Formula; System; Functional; Result
hexafluoroacetylacetone (enol) adsorbed on bare Ni(111); intact molecule, surface coverage 1.20 nm^-2; vdW-DF2; closest bonding distance of adsorbate C to surface Ni 2.03 Å
CH3CNCH adsorbed on Ni-terminated δ-Ni2Si(100) (axes b < a < c); -; rev-vdW-DF2; "shortest interfacial C–Ni bond, adsorbate C to surface Ni 1.87 Å; longest C–H bond in the adsorbed species 1.11 Å; C–N bond length in the adsorbate 1.29 Å; length of the C–C bond in the adsorbed state 1.51 Å"
clean NiAl(110) with adsorbed HCHO; intact molecule, surface coverage 1.08 nm^-2; rev-vdW-DF2; closest bonding distance of adsorbate C to surface Ni 1.95 Å